First-principles data

tetragonal CuHg2AlSe4 (space group I-42m) was studied in HISS, where its volume equals 25.1 Å³/atom.

Within DFT (LDA), hexagonal dimanganese nitride (Mn2N) (space group P63/mmc) (at 4 GPa) is found to have a volume of 8.2 Å³/atom.